When the initial complex formed between CoCl2 and SiH2Cl2 in the gas phase before the oxidative-addition step that yields Co(SiH2Cl)Cl3 (quartet) is calculated with ωB97X-D3(BJ), the Si-Cl bond length (bond that breaks during the reaction) is 2.11 angstrom, the Mayer bond order of the reaction's scissile Si–Cl bond is 0.94, the distance between the Co and Si atoms that become bonded in the reaction is 3.54 angstrom, the Mayer bond order (MBO) of the Co–Si bond created during the reaction is 0.00, the distance between the Co and Cl atoms that become bonded in the reaction is 2.45 angstrom and the Mayer bond order (MBO) of the Co–Cl bond created during the reaction is 0.38.
When the reaction CHCHCCHCHCHC* → CHCCHCHCHC* + CH* on Ni/Si-terminated NiSi(010) (axes b < a < c) is calculated with rev-vdW-DF2 (remark: the barrier may be too low, as DFT didn't follow the whole path), the transition-state C–C bond length for the bond being broken is 2.23 angstrom, the TS imaginary mode frequency with a frozen slab (absolute value) is 127 cm⁻¹, the net Bader charge of the adsorbate at the transition state is -3.80 e and the change in forward activation energy on including zero-point energy is -0.08 eV.
We ran HSE06 on an O atom (bonded to 2 Hf at 1.96 to 1.99 Å with an angle of 128°; 4.0 Å from the defect's centre; 2.4 Å into the amorphous HfO2 from the interface) at an O vacancy (charge 0; 3.2 Å into the amorphous HfO2 from the interface) in a stack of HfO2 on (001)-oriented Si (remark: one small model of the interface) and found that its IAO atomic charge of oxygen in the electronic ground state is -0.78 e.
We ran PBEsol on rescaled r2SCAN geometries on the bound Ar–vacancy pair, with the vacancy on the C site, in cubic titanium carbide [Fm-3m] (Ar next to 6 Ti and 12 C) (remark: not checked against measurements; the lowest interstitial has a host atom off its site, which may take a high barrier to reach) and found that its Eb of interstitial Ar to the vacancy (no ZPE, Eb > 0 for attraction) is 3.56 eV and its zero-point-corrected vacancy binding energy E_bind of interstitial Ar (ZPE from r2SCAN, positive when binding is favorable) is 3.56 eV.
When a Ga atom (in C2H6Ga; bonded to 2 C, and to Cl of the surface) of reacted GaMe3 (split into C2H6ClGa (with Cl from the slab, with no bond to the surface) and CH3 (on Si)) on α-cristobalite SiO2(101) slab with a surface Cl density of 4.9 atoms/nm² (coverage 0.61 per nm²) is calculated with HSE06 ΔSCF on r2SCAN+rVV10 geometries (remark: its lab check passed, but had no case like this; its calibration, in a metal, may not carry over; other products may be lower), the binding energy Eb of the gallium 2p3/2 level with respect to the vacuum level of the surface without adsorbates (calibrated to one measured line) is 1123.48 eV.
When the band of the skeletal bend at Si bonded to C, two O and Si (mixed with the Si-Si stretch of Si bonded to C, two O and Si; the highest in wavenumber of 3 such; one mode per cell) at the reacting site after the step Si-H* + SiPh(OMe)3 → Si-SiPh(OMe)2* + MeOH on 2×1-reconstructed (100) face of silicon with one hydrogen atom chemisorbed on every dimer atom (1.2 nm² cell) is calculated with r2SCAN+rVV10 (remark: the product may have lower forms), the weight of the assigned motion in the band is 40 %.
When an In atom (bonded to 6 O at 2.11 to 2.29 Å) (the lower in coupling of 2 such) in indium gallium oxide (amorphous, 3 In per 1 Ga) (defect-free, quenched sample 5) is calculated with r²SCAN (remark: such values missed their lab check, which had only other elements; a learned potential made the glass), the quadrupole coupling constant C_Q of ¹¹⁵In is 115 MHz and the quadrupolar asymmetry is 0.52.
When dissolved Ir in CoSi2 [Fm-3m] (rich limits set by the pure elements or spontaneous vacancies, ignoring other compounds) is calculated with optB86b-vdW on r2SCAN geometries (remark: not checked against measurements), the equilibrium activation energy for diffusion by the interstitial mechanism, relative to its most stable site (Co-rich limit) is 2.84 eV and the equilibrium activation energy for diffusion by the interstitial mechanism, relative to its most stable site (Si-rich limit) is 3.47 eV.